Compound, System, Functional, Remark, Initial-state O 1s core-level shift (CLS) from the mean O binding energy in the defect-free film [eV], Initial-state O 1s core-level shift (CLS) from the same atom's binding energy in the pristine structure [eV]
amorphous In-Ga-Zn oxide (In:Ga:Zn = 5:1:3), "O atom (bonded to 1 Ga and 3 Zn; 2.92 Å from the defect) at interstitial H (charge -1; as H on metal; nearest metals Zn at 1.7 Å, Zn at 1.9 Å, In at 2.3 Å, Ga at 2.4 Å and Zn at 3.1 Å)", r2SCAN, "not checked against measurements; a learned potential made the glass; usually not the lowest form at this charge; without the cell's charged background, about 0.2 eV higher per unit of positive charge; with the core hole its sign may differ", -0.01, -0.02
amorphous InGaZnO₄ cooled from the melt at 3 K/ps, "O atom (bonded to 1 In and 2 Zn; 3.75 Å from the defect) at interstitial H (charge +1; as a hydroxyl; nearest metals Ga at 2.5 Å, In at 2.7 Å, Ga at 2.9 Å, In at 3.1 Å and Zn at 3.1 Å)", r2SCAN, "not checked against measurements; a learned potential made the glass; without the cell's charged background, about 0.2 eV higher per unit of positive charge; with the core hole its sign may differ", -0.87, 0.05